DFT results

Q: What does DFT-PBEsol give for hexagonal close-packed zirconium?
A: The Debye characteristic temperature from elastic data is 257.0 K.
Measurements on it find a Debye temperature of 291 K (calorimetric, low-temperature limit).

Q: What does PET-OMAD-S (machine-learned potential) give for SrMg2Sb2 (C2/m, monoclinic)?
A: The Debye characteristic temperature from elastic data is 260.3 K.